Simulation summary

Calculations on N interstitial near the SiO$_{2}$/Si$_{3}$N$_{4}$ interface (3.1 Å into the amorphous Si3N4 from interface 1, bonded to 1 N + 2 Si at charge +1, bonded to 3 Si at charge -3) with HSE06 (remark: one site in one model; shallow levels aren't counted) yield an energetically favored charge state with the Fermi level at the top of the valence band of amorphous Si$_{3}$N$_{4}$ of 1 e and a defect charge state with the Fermi level at the conduction band edge of amorphous Si$_{3}$N$_{4}$ of -3 e.